TiS2 [P6_3/mmc, No. 194], -0.5% uniaxial strain parallel to [0001] | rVV10 | lowest optical phonon frequency at Γ (imaginary shown as negative): 25.37 1/cm
GeSi3 [Pmn21], +1.5% biaxial strain in the (001) plane | DFT-LDA | lowest optical phonon frequency at Γ (imaginary shown as negative): 96.09 1/cm
PdCoGeSi [Pm, No. 6] | PET-OMat-S (machine-learned potential) | lowest optical phonon frequency at Γ (imaginary shown as negative): 108.0 1/cm
wurtzite ZnO [P6_3mc, No. 186], -1.6% uniaxial strain parallel to [1-100] | GGA-PBE | lowest optical phonon frequency at Γ (imaginary shown as negative): 88.55 1/cm
ScBiFe2O6 [R3, No. 146] | MACE-MPA-0 (machine-learned potential) | lowest optical phonon frequency at Γ (imaginary shown as negative): 110.9 1/cm
RbCdF3 [Pm-3m] | GGA-PBE | lowest optical phonon frequency at Γ (imaginary shown as negative): 56.44 1/cm | average ε∞: 2.388
Ga3PAs2 [P3m1], +1.5% biaxial strain in the (0001) plane, other dimensions held | PET-MAD-S 1.6 (machine-learned potential) | lowest optical phonon frequency at Γ (imaginary shown as negative): 59.19 1/cm
SnSi7 [Amm2], -1% biaxial strain in the (001) plane | r2SCAN meta-GGA | lowest optical phonon frequency at Γ (imaginary shown as negative): 63.79 1/cm